Computed values

At the RPBE on r2SCAN geometries level, Mn diffusion via vacancies in ZrC (Fm-3m, no. 225) (occupying the C lattice site, associated with a missing C atom) shows a local magnetic moment on Mn in the transition state of 2.05 Bohr magnetons.